First-principles data

DFT (r2SCAN) predicts that BaPd2In2 intermetallic (C2/m) has a Pd–In nearest-neighbor distance of 2.71 Å and a Ba–Pd nearest-neighbor distance of 3.28 Å.
r2SCAN + spin-orbit coupling predicts that the barium scandium phosphide Ba3ScP3 (Pnma) has a hole-band spin splitting of 0.00 meV, a linear spin-splitting coefficient for holes of 0.00 eV Å, a CB spin splitting of 0.00 meV and a spin-splitting parameter α of the conduction band of 0.00 eV Å.
DFT (r2SCAN) gives the magnesium manganese titanium sulfide MgMnTiS4 (Imma) (remark: metallic, and in good metals electrons carry most of the heat) a Pugh ratio (K/G) of 3.03, a longitudinal sound velocity of 5.91 km s⁻¹, a vt of 2.83 km s⁻¹, a mean acoustic wave velocity of 3.19 km s⁻¹, a Debye temp. of 349 K and a theoretical minimum κL of 0.87 W/m-K.
DFT (r2SCAN) predicts that the sodium calcium zirconium oxide Na3Ca2ZrO6 (C2/m) has a Drude plasma energy ħΩ_p of 1.04 eV, a root mean square (RMS) electron velocity on the Fermi surface of 1.02 ×10⁵ m/s, a ρλ of 50.4 ×10⁻¹⁶ Ω m², a lowest Drude plasma frequency of 0.82 eV, a plasma frequency along the direction where it is highest of 1.15 eV and an electrical resistivity times electron mean free path (ρ·λ) for transport along the best axis of 42.5 ×10⁻¹⁶ Ω m².
DFT (r2SCAN) gives SrCaH2Cl2 (P4mm) a H 1s orbital occupancy per atom of 1.7, a band center ε_1s − E_VBM of occupied H states of -0.67 eV, a Cl 3p orbital occupancy per atom of 5.8 and a band center ε_3p − E_VBM of occupied Cl states of -2.55 eV.
r2SCAN+rVV10 gives Ca3GeTe4 (Pmn2_1) a band center ε_5p − E_VBM of occupied Te states of -1.68 eV.
DFT (r2SCAN) predicts that CaZn3Al (I4mm) has a free-carrier plasma energy without interband screening of 6.86 eV, a minimum principal-axis bare plasma energy ħω_p,min of 6.65 eV, a lowest volume plasmon energy Ep of 12.12 eV, a plasmonic figure of merit −ε′/ε″ at 633 nm of 0.70, a solar absorptance of an opaque sample of 29 % and a T_lum (film thickness 10 nm) of 30 %.
DFT (r2SCAN) predicts that Ba2AgZn intermetallic (P4/mmm) has a 5d-projected local density of states at the Fermi level per eV per barium atom of 1.21, a 4d-projected local density of states at the Fermi level per eV per silver atom of 0.042 and a 3d-projected local density of states at the Fermi level per eV per zinc atom of 0.007.
r2SCAN+rVV10 predicts that the barium gallium hafnium chloride BaGa2HfCl8 (P2/m) has a mh at 15° to the (001) plane normal of 0.86 m₀, a hole effective mass along the b axis of 1.1 m₀ and a mh* (15° from a) of 3.3 m₀.
DFT (r2SCAN) predicts that the 119Sn Mössbauer spectrum of Sr2ScAu3Sn4 (P-4m2) has a mean IS (vs. CaSnO3 or SnO2) of 1.99 mm/s.
DFT (r2SCAN) predicts that Cu2ZrTe2Se (C2/m) has a heat of formation of -0.70 eV/atom.
DFT (r2SCAN) gives Ba2PdAu intermetallic (P4/mmm) an absorptive part of the interband relative permittivity at 0.5 eV of 28, an absorptive part of the interband relative permittivity at 0.75 eV of 10, an absorptive part of the interband relative permittivity at 1 eV of 3.1, an absorptive part of the interband relative permittivity at 1.25 eV of 4.0, an absorptive part of the interband relative permittivity at 1.5 eV of 8.5 and an absorptive part of the interband relative permittivity at 2 eV of 15.
r2SCAN+U shifted to the HSE06 gap predicts that Ni2CoO2(BO3) (Pbam) has an optical absorption edge at 1 μm⁻¹ (direct transitions only) of 3.36 eV, a calculated onset energy in excess of the band gap Eg of 0.22 eV, an optical absorption edge at 10 μm⁻¹ (direct transitions only) of 3.78 eV, a linear absorption coefficient (direct transitions, 589 nm) of 0.00 per μm and an ideal solar cell efficiency for a 0.5 μm thick absorber with direct absorption only of 1.8 %.
r2SCAN+rVV10 gives La5P4O (I4) an absorption cross section per unit volume of a small sphere in water from 400 to 700 nm of 10 μm²/μm³ and an absorption cross section per unit volume of a small sphere in water from 700 to 1350 nm of 5.4 μm²/μm³.
DFT (r2SCAN) predicts that SrRuAsF (P4/nmm) has a strontium electric field gradient (Vzz) of -1.60 ×10²¹ V/m², a ηQ(Sr) of 0.00, a magnitude of the Sr quadrupole coupling constant of 11.8 MHz, a highest NQR transition frequency for Sr of 1.96 MHz, a ruthenium electric field gradient (Vzz) of 4.13 ×10²¹ V/m² and a ηQ(Ru) of 0.00.
r2SCAN + spin-orbit coupling gives Sr2CrO3Cl (P4/nmm) a chromium orbital moment m_orb for S ∥ c of -0.024 Bohr magnetons and a Cr orbital magnetic moment (spin quantization axis along [1 −1 0]) of -0.027 Bohr magnetons.